## Cd3Mg3S2Se4 (space group Cm, no. 8), neutral antisite sulfur on the selenium sublattice (S(Se)) (site 2 of 4), 36-atom cell, μ_i = μ_i(pure element)
r²SCAN results
formation energy: -0.27 eV

## GaIn3Se2Te2 (space group Pm, no. 6), neutral indium vacancy (V(In)) (next to 1 Ga, 1 Se and 2 Te), 32-atom cell, μ_i = μ_i(pure element)
SevenNet-l3i5+D3(BJ) (machine-learned potential) results
formation energy: 1.46 eV

## MgIr2In (space group P4/mmm), neutral Ir-on-In antisite, 32-atom cell, from the pure elements
r²SCAN results
formation energy: 1.61 eV

## AlBaO8P2 (space group P-3m1, no. 164), neutral interstitial hydrogen (H(i)), 36-atom cell, μ_i = μ_i(pure element)
mBEEF results
remark: doubtful: it includes the strain energy of another functional's geometry
formation energy: -1.45 eV

## Cd2HgS6Zn3 (space group Pm, no. 6), neutral antisite mercury on the cadmium sublattice (Hg(Cd)) (site 2 of 2), 24-atom cell, μ_i = μ_i(pure element)
BEEF-vdW results
remark: doubtful: it includes the strain energy of another functional's geometry
formation energy: 1.32 eV

## TaNb2MoS8 (space group Pmm2), neutral S vacancy (site 3 of 4), 24-atom cell, from the pure elements
HSE06+D3(BJ) results
remark: doubtful: it includes the strain energy of another functional's geometry
formation energy: 3.63 eV

## CaK2O4Sn (space group P2/m, no. 10), neutral antisite potassium on the calcium sublattice (K(Ca)), 32-atom cell, μ_i = μ_i(pure element)
r²SCAN+D3(BJ) results
formation energy: 5.98 eV

## AgLaSb2 (space group P4/nmm, no. 129), neutral interstitial boron (B(i)), 32-atom cell, μ_i = μ_i(pure element)
PET-MAD-S 1.6 (machine-learned potential) results
formation energy: 2.76 eV